Relaxed structures from a DFT study of the aqueous cleavage of the Si-O bond of Si(OSi(OH)3)2F-OSi(OH)3 (a cluster model of SiO2) by water (helped by H3PO4); 3 further explicit waters

They can include metastable forms and fragments. Learned potentials proposed many of the starting structures.

The products' complex (1 F, 20 H, 20 O, 1 P and 4 Si atoms, singlet), relaxed in B3LYP-D4 in a continuum of water:
46
pbc="F F F"
O 0.131 3.12 -0.575
Si 0.852 2.863 0.873
O 2.373 2.361 0.657
O 0.834 4.274 1.686
O -0.005 1.72 1.687
Si -1.436 0.994 1.827
F -2.495 2.117 2.294
O -2.011 0.416 0.442
Si -2.135 0.418 -1.19
O -0.668 0.835 -1.826
O -3.302 1.466 -1.62
O -2.536 -1.033 -1.771
O 0.457 -1.3 0.86
Si 2.069 -1.326 0.777
O 2.585 -2.747 0.086
O 2.757 -1.062 2.216
O 2.638 -0.159 -0.235
O 1.117 -0.658 4.269
O 0.967 -2.239 -4.551
P 0.84 -2.216 -2.979
O 1.195 -0.74 -2.599
O 2.045 -3.082 -2.485
O -0.493 -2.661 -2.486
O -2.447 3.919 -0.651
O -0.892 -3.457 0.122
O -1.334 -0.093 3.027
H -0.768 3.545 -0.597
H 2.53 1.449 0.302
H 1.152 4.308 2.601
H -0.259 1.675 -1.497
H -3.171 2.391 -1.304
H -1.816 -1.652 -2.052
H 2.439 -3.577 0.568
H 2.158 -0.928 3.005
H 2.326 -0.216 -1.161
H 1.017 -1.445 4.827
H 0.227 -0.502 3.884
H 0.638 -3.045 -4.988
H 0.422 -0.121 -2.339
H 2.26 -3.024 -1.503
H -2.791 4.132 0.233
H -2.645 4.7 -1.194
H -1.845 -3.393 0.29
H -0.793 -3.298 -0.844
H -0.086 -2.103 0.63
H -2.101 -0.627 3.285

The reactants' complex (1 F, 20 H, 20 O, 1 P and 4 Si atoms, singlet), relaxed in B3LYP-D4 in a continuum of water:
46
pbc="F F F"
O 2.102 3.638 0.318
Si 0.555 3.63 -0.208
O -0.119 5.107 -0.172
O 0.37 3.057 -1.732
O -0.197 2.565 0.75
Si -0.834 1.142 1.155
F -1.474 1.301 2.607
O -2.041 0.749 0.152
Si -2.431 0.629 -1.441
O -1.055 0.841 -2.321
O -3.534 1.796 -1.683
O -3.029 -0.826 -1.801
O 0.282 -0.008 1.219
Si 1.835 -0.492 0.974
O 2.77 -0.027 2.204
O 2.401 0.122 -0.425
O 1.825 -2.124 0.85
O 0.405 -3.492 2.617
O 0.325 -3.192 -3.696
P 0.281 -2.525 -2.268
O 0.748 -1.027 -2.395
O 1.417 -3.232 -1.467
O -1.091 -2.665 -1.717
O 2.614 2.545 2.846
O -1.849 -3.207 0.919
O -3.643 -1.313 1.784
H 2.739 4.283 -0.028
H 0.021 5.686 0.593
H 0.601 3.601 -2.501
H -0.529 1.673 -2.193
H -3.943 1.9 -2.556
H -2.383 -1.58 -1.809
H 2.748 0.933 2.486
H 1.954 -0.175 -1.243
H 1.336 -2.657 1.54
H 0.33 -3.06 3.484
H 0.702 -4.397 2.804
H 1.177 -3.152 -4.168
H 0.022 -0.32 -2.435
H 1.612 -2.842 -0.551
H 3.425 2.906 3.236
H 2.51 3.009 1.986
H -1.501 -3.012 0.023
H -1.063 -3.302 1.496
H -2.981 -1.977 1.471
H -3.414 -0.509 1.293
